Task: estimate the r2SCAN meta-GGA result for Al3IrMg2 in R-3m.
Answer: magnitude of C_Q(Al) 10.4 MHz and Al NQR frequency ν_NQR (highest line) 2.86 MHz

Q: What does r2SCAN meta-GGA give for Ag6GdO8Cl in Fm-3m?
A: The magnitude of C_Q(O) is 7.64 MHz and the O NQR frequency ν_NQR (highest line) is 2.29 MHz.

Q: What does r2SCAN meta-GGA give for LaGaSi in I41md?
A: The magnitude of C_Q(Ga) is 13.7 MHz, the Ga NQR frequency ν_NQR (highest line) is 7.35 MHz, the electric field gradient V_zz at Si is -2.97 ×10²¹ V/m² and the asymmetry parameter of the electric field gradient at Si is 0.55.

Task: estimate the r2SCAN meta-GGA result for Pd4TiZrHfAs4 in Pm.
Answer: magnitude of C_Q(Zr) 12.9 MHz, Zr NQR frequency ν_NQR (highest line) 3.87 MHz, electric field gradient V_zz at Ti 2.69 ×10²¹ V/m², asymmetry parameter of the electric field gradient at Ti 0.79, magnitude of C_Q(Ti) 16.1 MHz and Ti NQR frequency ν_NQR (highest line) 3.21 MHz